{"formula": "NiAs-type BiNi", "sg": "P6₃/mmc", "xc": "PBEsol + Boltzmann transport with electron-phonon scattering", "remark": "the same calculation in r2SCAN missed its lab check on Hall coefficients for a constant mean free path", "ordinary Hall effect (OHE) coefficient in a weak a-axis magnetic field at 295 K (negative for electrons) [×10⁻¹⁰ m³/C]": -0.723, "low-field ordinary Hall coeff. (295 K, B ∥ c, n-type negative) [×10⁻¹⁰ m³/C]": -1.53, "orientationally averaged weak-field ordinary Hall coefficient at 295 K [×10⁻¹⁰ m³/C]": -0.992, "Hall mobility μ_H limited by electron-phonon scattering (T = 295 K, from orientationally averaged quantities) [cm²/Vs]": 11}
{"formula": "AlPt₂Mg₃", "sg": "Fd3̄m", "case": "r2SCAN lattice parameters and atomic positions", "xc": "LAK + Boltzmann transport with a constant mean free path", "remark": "the same calculation in r2SCAN missed its lab check", "ordinary R_H (295 K, B → 0) [×10⁻¹⁰ m³/C]": -1.10}